Compound, Space group, System, Method, Remark, Result
4H-SiC, -, "Pt_Si, h configuration on the Si sublattice, M(q = +2) = 0 μ_B, M(q = +1) = 1 μ_B", r²SCAN, "such barriers missed their lab check, and real ones can be far lower", classical capture barrier from the configuration-coordinate curves (hole capture at charge +1) 0.01 eV; Marcus capture barrier (hole capture at charge +1) 0.01 eV
a-InGaZnO4 (cooling rate 270 K/ps), -, "Ga atom (bonded to 4 O; 2.84 Å from the defect) at an O vacancy holding two H (charge 0; as two H on metals; the missing O was bonded to 2 In and 1 Ga; nearest metals Ga at 1.8 Å, In at 2.3 Å, Zn at 2.8 Å, In at 2.9 Å and Zn at 3.5 Å)", r²SCAN, not checked against measurements; a learned potential made the glass; includes a lasting rearrangement of the glass; with the core hole its sign may differ, initial-state Ga 1s binding-energy shift (relative to its element's mean in the defect-free film) -0.04 eV; initial-state Ga 1s binding-energy shift (relative to the same atom without the defect) 0.06 eV
"TiO2/HfO2 superlattice (rutile phase, (001) stacking)", -, "1 and 1 cation planes in turn, stress-free, space group Cmm2, the ideal rutile cell's axes a ≤ b", GGA-PBEsol, the same calculation in PBEsol on the r2SCAN+rVV10 structure missed its lab check; its symmetry isn't settled, optical permittivity along a 5.57; optical permittivity along b 5.57; optical permittivity along c 5.88
Si(nPr)(OMe)3 adsorbed on bare β-Mo2N(001), -, "non-dissociative adsorption, θ = 0.69 nm⁻²", vdW-DF2, "the surface is metastable, as it has a lower form", shortest bond from adsorbate Si to surface N 1.80 Å
"nitrogen incorporated in place of oxygen in an amorphous oxide of In, Ga and Zn in the atomic ratio 10:1:1", -, "O site originally coordinated by Ga (1.86 Å) and three In (2.18, 2.24, 2.28 Å), E_F at the CBM, referenced to ½N2 and ½O2", HSE, "a learned potential made the glass; not checked against measurements, and a related check on crystals missed; one site in one model", formation energy (charge +1) 5.49 eV; formation energy (charge -1) 3.74 eV
bixbyite In2O3, Ia-3, "N on O's site, charge 0, spin 1/2, about C1 symmetry, nucleus: O with 4 In at 2.11 to 2.27 Å, 2.88 Å from the atom with the most spin", HSE, -, principal ¹⁷O hyperfine value (smallest in size) -1.64 MHz; principal ¹⁷O hyperfine value (middle in size) -2.34 MHz; principal ¹⁷O hyperfine value (largest in size) -25.4 MHz; core-polarization part of the isotropic ¹⁷O hyperfine coupling 6.25 MHz
Cr-doped Ta(110) with 0.25 ML Cr substituted in the surface layer, -, -, GGA-PBEsol, the added element's arrangement is assumed, d-band centre of top-layer Cr relative to the Fermi level 0.36 eV; d-band centre of top-layer Ta relative to the Fermi level 1.11 eV
neutral Os atom interacting with a neutral Pb atom in vacuum, -, "lowest state found, E(AB) − E(A) − E(B)", scalar-relativistic MP2, not checked against measurements, interaction energy (0.45 Å apart) 8149.1 eV; interaction energy (1 Å apart) 365.0 eV; interaction energy (1.1 Å apart) 233.9 eV
"Si(111), with one Cl on each top Si atom", -, "etch step (*Si)SiCl3 + HCl(g) → *SiH + SiCl4(g) (HCl breaking the last Si-Si back bond; once the site has reacted with 2 HCl), 1.15 nm² cell", rev-vdW-DF2//r2SCAN+rVV10, not checked against measurements; includes the strain of a crowded layer, adsorption energy before reaction (negative if bound) -0.15 eV; reaction energy (from the separated reactants to the separated products) -2.61 eV
"reaction TeO2(OH)⁺(g, rearranged) → TeO(OH)⁺(g) + O(g)", -, -, ωB97M-V//ωB97X-D3(BJ), not checked against measurements, dissociation energy at 0 K 1.99 eV
amorphous InGaZnO_x (In/Ga/Zn molar ratio 3/1/1), -, "Zn atom (bonded to 4 O; to 5 O without the defect; 2.34 Å from the defect) at an O vacancy holding two H (charge +2; as one H on metal and a hydroxyl; the missing O was bonded to 3 In; nearest metals In at 1.8 Å, In at 2.5 Å, In at 2.7 Å, Zn at 3.3 Å and In at 3.5 Å)", r²SCAN, "not checked against measurements; a learned potential made the glass; without the cell's charged background, about 0.2 eV higher per unit of positive charge; with the core hole its sign may differ", initial-state Zn 1s binding-energy shift (relative to its element's mean in the defect-free film) 0.52 eV; initial-state Zn 1s binding-energy shift (relative to the same atom without the defect) 0.37 eV
the reaction CH2* + O* → CH* + OH* on Ir(111), -, -, harmonic transition-state theory on rev-vdW-DF2, this method missed its lab check on barriers, "log10 of the forward rate constant in s⁻¹ (200 °C, per site at unit coverages) 0.7; log10 of the forward rate constant in s⁻¹ (300 °C, per site at unit coverages) 2.9; log10 of the forward rate constant in s⁻¹ (400 °C, per site at unit coverages) 4.5; log10 of the backward rate constant in s⁻¹ (300 °C, per site at unit coverages) -1.2"
gas-phase dissociation C2F5CH2OH⁻ (in loosely held pieces) → CF3CF2CHOH⁻ (rearranged) + H, -, "parent molecule: 2,2,3,3,3-pentafluoro-1-propanol", ωB97M-V//ωB97X-D3(BJ), not checked against measurements, dissociation energy at 0 K 0.66 eV
Sn at the bcc Mo Σ3(110) twist grain boundary, -, "solute at the Mo site with the most free volume, 1 atom per 0.84 nm²", r²SCAN, this method missed its lab check, segregation energy from a substitutional site in bulk Mo (negative if bound) -0.06 eV
C11b WSi2 with Al substituted on Si sites at the (114)[1-10] symmetric tilt grain boundary, -, "lowest-energy site, one solute atom per 0.82 nm²", r²SCAN, -, shortest Al-Si distance from the solute 2.54 Å; shortest Al-W distance from the solute 2.64 Å; Bader charge of the Al solute 2.07 e; Voronoi volume of the Al solute 13.7 Å³
CO2 adsorbate on the Al/Sc-terminated Al3Sc(111) facet, -, -, detailed balance with unit sticking on optB88-vdW//rev-vdW-DF2, the same calculation in rev-vdW-DF2 missed its lab check on binding energies, log10 of the desorption rate constant in s⁻¹ (200 °C) 2.6; log10 of the desorption rate constant in s⁻¹ (300 °C) 5.1; log10 of the desorption rate constant in s⁻¹ (400 °C) 6.8